Simulation summary

Compound  Symmetry  System  Theory  Remark  Result
reaction Ru(cymene)(tmm)* → Ru(cyclo[C(CH(CH3)2)CHCHC(CH2)CHCH])(tmm)* + H* on Ru(0001) precovered with 7.5 NH per nm²  -  1.59 nm² cell, cymene: p-cymene, tmm: trimethylenemethane  rev-vdW-DF2  this method missed its lab check on clean surfaces' barriers; the layer has a lower arrangement that the search missed; it binds differently on the clean surface  coverage-induced shift of the transition-state energy from its clean-surface value, both relative to the gas phase 1.24 eV
amorphous InGaZnO_x (In/Ga/Zn molar ratio 3/1/1)  -  O atom (neighbours Ga at 1.82 Å (which has 5 O), Zn at 1.95 Å (5 O), In at 2.21 Å (6 O)), sample 7, generated by quenching, no defect introduced, smeared by 1 eV, energy axis anchored to the peak position measured for ZnO  LAK with a full core hole on r²SCAN geometries  such values missed their lab check; a learned potential made the glass  O K-edge XANES onset energy at σ = 0.25 Mb 531.92 eV; centre of gravity of the oxygen K-edge X-ray absorption spectrum over 528–548 eV 538.72 eV; O K-edge XAS peak position (1st of 3 peaks) 534.4 eV; photon energy of O K-edge absorption peak 2 of 3 538.0 eV; oxygen K-edge NEXAFS peak position (3rd peak out of 3) 542.5 eV
O-vacancy defect in low-density a-InGaZnO4 (5.53 g cm⁻³)  -  168-atom supercell, sample 3  DD-PBE0 + transition-state theory with r²SCAN prefactors  a learned potential made the glass; not checked against measurements; corrected for the glass's own relaxation  lg(D0 / cm² s⁻¹), charge state +2, Arrhenius fit over 100–400 °C -1.5
the reaction CoCp(CO)2* → CoCp(CO)* + CO* on Co/Si-terminated CoSi(100) precovered with 2.6 N(CH3)2 per nm²  -  1.56 nm² cell  harmonic transition-state theory on rev-vdW-DF2  this method missed its lab check on clean surfaces' barriers; an adsorbed state may be short-lived; no saddle, as the path falls straight to the products; may be too fast, as any rise to the separated fragments isn't counted  log10 of the forward rate constant in s⁻¹ at 200 °C 11.5; log10 of the forward rate constant in s⁻¹ at 300 °C 11.9; log10 of the forward rate constant in s⁻¹ at 400 °C 12.1
diamond (C)  -  W_C, M_tot = 1 μ_B at q = -1, M_tot = 0 μ_B at q = -2, metastable state at q = -1  DFT (r2SCAN)  such barriers missed their lab check, and real ones can be far lower  classical activation energy for electron capture at charge -1, from the CC diagram 0.97 eV; electron capture barrier from Marcus theory (initial charge state -1) 1.16 eV
germanium monovacancy near the interface of Al2O3 with the (001) face of germanium  -  Ge region, 4.7 Å from its upper (001) boundary with Al2O3 (interface no. 1), 4 Ge in the site's first coordination shell  hybrid DFT (HSE06)  one site in one model  net spin moment of the cell at charge -3 1 μB; shortest distance between Ge atoms on opposite sides of the vacancy, charge state -3 3.07 Å; Hirshfeld spin on the main spin-bearing atom, Ge, q = -3 0.18 μB
gas-phase reaction of RuF5 with HN(CH3)2 to form Ru(N(CH3)2)F4 by proton transfer and HF elimination  -  -  ωB97M-V//ωB97X-D3(BJ)  -  Eckart-barrier tunnelling coefficient for the highest transition state on the quartet path at 100 °C 1; Eckart-barrier tunnelling coefficient for the highest transition state on the quartet path at 200 °C 1; Eckart-barrier tunnelling coefficient for the highest transition state on the quartet path at 300 °C 1; Eckart-barrier tunnelling coefficient for the highest transition state on the quartet path at 400 °C 1
fluorinated α-Al2O3(0001), with 15.3 bridging F per nm²  -  band of the symmetric Al-F stretch of F bonded to two Al (mixed with the skeletal bend at Al bonded to three F and three O; one mode per cell), 1.4 nm² per periodic cell  r²SCAN+rVV10  -  mean internuclear distance r of the bonds taking part in the stretch 1.780 Å; Cartesian harmonic force constant k coupling the two atoms along their bond 11.1 eV/Å²
Si2N2O  -  recoiling Si atom, sinoite structure, axes c < b < a, bonded to 3 N and 1 O, 200-atom cell at 0 K, kicked along [-1 0.3 -0.33], 23° from pointing at a bonded neighbour, on a line that passes 0.6 Å from the O atom 1.5 Å ahead, one trajectory after a recoil of 32.6 eV  RPBE on r²SCAN geometries  not checked against measurements  stored energy of the relaxed damage 6.71 eV
adsorbate-free Co(0001) surface  -  ordered monolayer of the carboxylic acid C8H8O2 (R-COOH → RCOO* + ½ H2, R = benzyl), surface density 3.81 molecules per nm², 2 in each cell  optB88-vdW on rev-vdW-DF2 geometries  not checked against measurements  energy of reaction per attached molecule starting from the unfunctionalised substrate and the gas (negative if downhill) -1.76 eV
gaseous PdCl2(PMe3)  -  name: dichloro(trimethylphosphine)palladium  binary-encounter-Bethe (BEB) theory on G0W0 levels//ωB97X-D3(BJ)  not checked against measurements  total electron impact ionisation cross-section at 70 eV 26.6 Å²; total electron impact ionisation cross-section at 100 eV 25.7 Å²; total electron impact ionisation cross-section at 200 eV 20.2 Å²; total electron impact ionisation cross-section at 500 eV 11.8 Å²; total electron impact ionisation cross-section at 1000 eV 7.14 Å²
tetragonal (P42/nmc) ZrO2 with Tb on 6.25% of the cation sites and compensating vacancies on 1.56% of the O sites  -  stress-free, one quasi-random Zr30Tb2O63 cell  DFT (LDA)  the same calculation in r2SCAN+rVV10 missed its lab check  energy difference from the polar Pca2_1 phase, E − E(Pca2_1) -23.3 meV per formula unit
(2×1) Si0.5Ge0.5(100) with one chlorine atom chemisorbed on each atom of the surface dimers  -  etch step (*Si)2SiCl2 + Cl2(g) → (*Si)SiCl3 + *SiCl (Cl2 breaking the Si-Si back bond; once the site has reacted with 1 Cl2), silicon atom with starting bonds of 2.04 and 2.06 Å to chlorine and 2.33 and 2.33 Å to silicon, losing the 2.33 Å bond, 1.22 nm² simulation cell  transition-state theory on r²SCAN+rVV10  this method missed its lab check on barriers; a higher saddle may lie on the way; a lower path may exist; includes the strain of a crowded layer; one random arrangement of the alloy  log base 10 of the number of barrier crossings per second per open site from the gas at 25 °C and 1 Torr -11.3; log base 10 of the number of barrier crossings per second per open site from the gas at 250 °C and 1 Torr -5.5; log base 10 of the number of barrier crossings per second per open site from the gas at 600 °C and 1 Torr -2.3; base-10 logarithm of the first-order rate constant in s⁻¹ for reaction of the adsorbed reactant at 25 °C -4.9; base-10 logarithm of the first-order rate constant in s⁻¹ for reaction of the adsorbed reactant at 250 °C 2.1
P-3m1 HfS2 doped with 3.1×10^20 cm^-3 As on S sites (1.04% substitution)  -  bulk layered structure, periodically repeated neutral impurities, r2SCAN+rVV10 lattice of the pure host, spin-orbit coupling not included  r²SCAN on r²SCAN+rVV10 geometries  not checked against measurements  unfolded valence-band dispersion velocity relative to the undoped valence band, at the energy where one hole per dopant would be accommodated 0.92; spectral weight retained by the unfolded valence band at the level one hole per dopant would reach 76 %; As contribution to the valence band at the one-hole-per-dopant level 6.6 %; valence-band projection onto the replaced host atom prior to doping, at the Fermi level of one hole per dopant 1.0 %
Ta2C  P-3m1  dissolved Au, rich limits set by the pure elements or spontaneous vacancies, ignoring other compounds  RPBE on r²SCAN geometries  not checked against measurements  equilibrium activation energy for diffusion by the interstitial mechanism, relative to its most stable site (Ta-rich limit) 6.71 eV; equilibrium activation energy for diffusion by the interstitial mechanism, relative to its most stable site (C-rich limit) 7.71 eV
α-quartz SiO2  P3221  Ga on Si's site next to Sn on Si's site, charge 0, spin 1/2, about C1 symmetry, nucleus: O with 1 Ga at 1.98 Å and 1 Sn at 2.00 Å, with the most spin  r²SCAN on HSE06 geometries  -  oxygen-17 quadrupole coupling constant (QCC) -11.2 MHz; N↑ − N↓ in the atom's Voronoi cell 0.790 electrons